DFT results

Crystal	Symmetry	Case	Functional	Remark	Result	measured
Sn$_7$C	Pmm2	-	DFT (r2SCAN)	-	wavenumber of the lowest-lying optical phonon at the Brillouin zone centre (negative if imaginary) 37.28 cm^-1	-
tetragonal rutile SnO$_2$	-	+1.6% uniaxial strain along [110]	BEEF-vdW	without LO-TO splitting	highest optical phonon frequency at Γ 690 cm^-1	unstrained SnO2 (rutile, P42/mnm): highest zone-centre phonon 782 cm⁻¹ (single crystal, B2g, Raman active)
VS$_2$	P6$_3$mc	-	rVV10	not the ground state; doubtful	volume 17.7 Å^3/atom	-
Cd$_3$S$_2$Se	P6$_3$mc	-	DFT (r2SCAN)	-	volume 26.5 Å^3/atom	-
PbNb$_2$O$_6$	C2/m	-	DFT (r2SCAN)	-	theoretical density 6.071 g cm⁻³; avg. NN distance r$_{NN}$ 1.942 Å; lattice parameter a 10.01 Å; unit cell dimension b 3.859 Å; cell length c 7.572 Å; ∠(a, c) of the conventional cell 113.8 °	PbNb2O6 (phase not stated): density 6.6 g/cm³ (298 K)
Ni$_5$Cu	P4/mmm	-	optB88-vdW	-	heat of formation 0.01 eV atom⁻¹	-
P$_2$S$_3$	Pnma	-	rVV10	-	volume 21.2 Å^3/atom	-
ordered CdSe$_{0.5}$Te$_{0.5}$	I$\bar{4}$2d	-	RS-DDH	-	calculated E$_{gap}$ 1.41 eV	-
RbLiHgF$_6$	P312	-	DFT (PBEsol)	-	wavenumber of the lowest-lying optical phonon at the Brillouin zone centre (negative if imaginary) -105.5 cm^-1	-
ordered Hf$_{0.5}$Ti$_{0.5}$Nb$_4$	Cmmm	+1.5% biaxial strain in the (010) plane	PET-MAD-S 1.6 (machine-learned potential)	-	volume 18.7 Å^3/atom	-
PbSi$_5$C$_2$	Amm2	-	DFT (r2SCAN)	-	density of states N(E) averaged over approximately E$_F$ ± 0.2 eV 0.195 states/eV per atom	-
ordered MnS$_{0.75}$Se$_{0.25}$	Cm	on the lattice of Cd4S3Se	r2SCAN+rVV10	-	maximum site-projected spin moment 4.581 μB	-